Computed values

Crystal & Symmetry & Functional & Result \\
\hline
FeRh$_{4}$Ga$_{5}$ & P4/mmm & r2SCAN+SOC & magneto-crystalline anisotropy energy density K$_{MCA}$ 0.093 MJ/m³; magnetocrystalline anisotropy energy 0.078 meV per magnetic atom \\
CaMnSiO$_{4}$ & Cmcm & r2SCAN+SOC & magneto-crystalline anisotropy energy density K$_{MCA}$ 0.023 MJ/m³; magnetocrystalline anisotropy energy 0.013 meV per magnetic atom \\
FeNi$_{3}$Zn & C2/m & r2SCAN+SOC & magneto-crystalline anisotropy energy density K$_{MCA}$ 0.17 MJ/m³; magnetocrystalline anisotropy energy 0.015 meV per magnetic atom; magnetocrystalline anisotropy field μ₀H_A 0.45 T; hardness parameter κ 0.48; theoretical maximum energy product 183 kJ/m³ \\
Nb$_{2}$FePd & P4/mmm & r2SCAN+SOC & magneto-crystalline anisotropy energy density K$_{MCA}$ -0.11 MJ/m³; magnetocrystalline anisotropy energy -0.041 meV per magnetic atom \\
MgFeGe$_{2}$ & Cmcm & r2SCAN+SOC & magneto-crystalline anisotropy energy density K$_{MCA}$ 0.060 MJ/m³; magnetocrystalline anisotropy energy 0.023 meV per magnetic atom \\
Sc$_{2}$Co$_{3}$Cu & R-3m & r2SCAN+SOC & magneto-crystalline anisotropy energy density K$_{MCA}$ 0.083 MJ/m³; magnetocrystalline anisotropy energy 0.015 meV per magnetic atom; magnetocrystalline anisotropy field μ₀H_A 0.45 T; hardness parameter κ 0.69; theoretical maximum energy product 43 kJ/m³ \\
Fe$_{2}$RhCu & P4/mmm & r2SCAN+SOC & magneto-crystalline anisotropy energy density K$_{MCA}$ 1.64 MJ/m³; magnetocrystalline anisotropy energy 0.26 meV per magnetic atom; magnetocrystalline anisotropy field μ₀H_A 2.6 T; hardness parameter κ 0.89; theoretical maximum energy product 518 kJ/m³ \\
Mn$_{3}$Fe$_{2}$RhAs$_{3}$ & Amm2 & r2SCAN+SOC & magneto-crystalline anisotropy energy density K$_{MCA}$ 0.15 MJ/m³; magnetocrystalline anisotropy energy 0.023 meV per magnetic atom; magnetocrystalline anisotropy field μ₀H_A 0.28 T; hardness parameter κ 0.32; theoretical maximum energy product 237 kJ/m³ \\
Y$_{2}$MnCoSi$_{2}$ & P-4m2 & r2SCAN+SOC & magneto-crystalline anisotropy energy density K$_{MCA}$ 0.42 MJ/m³; magnetocrystalline anisotropy energy 0.14 meV per magnetic atom; magnetocrystalline anisotropy field μ₀H_A 3.9 T; hardness parameter κ 2.70; theoretical maximum energy product 14 kJ/m³ \\
FeNiAu2 & P4mm & r2SCAN+SOC & magneto-crystalline anisotropy energy density K$_{MCA}$ -0.79 MJ/m³; magnetocrystalline anisotropy energy -0.14 meV per magnetic atom \\
V$_{3}$Ni$_{4}$Ga$_{2}$ & P-3m1 & r2SCAN+SOC & magneto-crystalline anisotropy energy density K$_{MCA}$ -0.10 MJ/m³; magnetocrystalline anisotropy energy -0.017 meV per magnetic atom \\
MnFe$_{4}$Si$_{3}$ & Amm2 & r2SCAN+SOC & magneto-crystalline anisotropy energy density K$_{MCA}$ 0.046 MJ/m³; magnetocrystalline anisotropy energy 0.0053 meV per magnetic atom \\
dhcp palladium & - & r2SCAN+SOC & magneto-crystalline anisotropy energy density K$_{MCA}$ -1.95 MJ/m³; magnetocrystalline anisotropy energy -0.18 meV per magnetic atom \\
Sr$_{2}$CrN$_{3}$ & Cmcm & r2SCAN+SOC & magneto-crystalline anisotropy energy density K$_{MCA}$ 0.059 MJ/m³; magnetocrystalline anisotropy energy 0.036 meV per magnetic atom \\
Ni2IrPt3 & Cmmm & r2SCAN+SOC & magneto-crystalline anisotropy energy density K$_{MCA}$ 0.10 MJ/m³; magnetocrystalline anisotropy energy 0.026 meV per magnetic atom \\
La$_{2}$MgNi$_{16}$ & R3m & r2SCAN+SOC & magneto-crystalline anisotropy energy density K$_{MCA}$ 0.97 MJ/m³; magnetocrystalline anisotropy energy 0.093 meV per magnetic atom; magnetocrystalline anisotropy field μ₀H_A 7.5 T; hardness parameter κ 3.41; theoretical maximum energy product 21 kJ/m³ \\
La2Co3RuAs4 & P-4m2 & r2SCAN+SOC & magneto-crystalline anisotropy energy density K$_{MCA}$ -0.19 MJ/m³; magnetocrystalline anisotropy energy -0.21 meV per magnetic atom \\
Ti5CrFe4 & P4/mmm & r2SCAN+SOC & magneto-crystalline anisotropy energy density K$_{MCA}$ -0.029 MJ/m³; magnetocrystalline anisotropy energy -0.023 meV per magnetic atom \\
Mn$_{2}$CoIn & Imm2 & r2SCAN+SOC & magneto-crystalline anisotropy energy density K$_{MCA}$ 0.097 MJ/m³; magnetocrystalline anisotropy energy 0.012 meV per magnetic atom \\
La2Mn2Fe15 & R-3m & r2SCAN+SOC & magneto-crystalline anisotropy energy density K$_{MCA}$ 0.13 MJ/m³; magnetocrystalline anisotropy energy 0.013 meV per magnetic atom; magnetocrystalline anisotropy field μ₀H_A 0.17 T; hardness parameter κ 0.21; theoretical maximum energy product 230 kJ/m³ \\
Ti$_{2}$MnCo$_{3}$ & P-3m1 & r2SCAN+SOC & magneto-crystalline anisotropy energy density K$_{MCA}$ -0.074 MJ/m³; magnetocrystalline anisotropy energy -0.0088 meV per magnetic atom \\
Hf$_{3}$MnAl$_{3}$Ge$_{2}$ & P-62m & r2SCAN+SOC & magneto-crystalline anisotropy energy density K$_{MCA}$ 0.30 MJ/m³; magnetocrystalline anisotropy energy 0.28 meV per magnetic atom \\
La$_{2}$TiZnAs$_{2}$O$_{2}$ & P-4m2 & r2SCAN+SOC & magneto-crystalline anisotropy energy density K$_{MCA}$ 0.047 MJ/m³; magnetocrystalline anisotropy energy 0.045 meV per magnetic atom \\
CrMn$_{3}$Ni$_{12}$ & P4/mmm & r2SCAN+SOC & magneto-crystalline anisotropy energy density K$_{MCA}$ -0.0085 MJ/m³; magnetocrystalline anisotropy energy -0.0006 meV per magnetic atom \\